Computed values

[WC] SnGe (P6_3/mmc) (remark: doubtful: it includes the strain energy of another functional's geometry): ΔE (vs. P2/c phase) = 48.43 meV atom⁻¹